DFT results

- bare Cu(100) substrate, ordered monolayer of the amine C4H11N (R-NH2 → RNH2*, R = butyl), 3.94 molecules per nm², 1 per cell: rev-vdW-DF2 number of tail bonds in the gauche conformation 0 per cell, average number of bonds to the surface 1 per molecule, distance from the adsorbed molecule's N to the surface Cu it is bonded to 2.11 Å